Compound	Space group	Functional	Result
Sb4AsTe7	P-3m1, No. 164	r2SCAN+rVV10	nearest neighbours (As–Te) 2.96 Å; nearest neighbours (Sb–Te) 2.99 Å
K3NaV2Cl9	C2/m, No. 12	r2SCAN+U+rVV10	electron effective mass 12.00 electron masses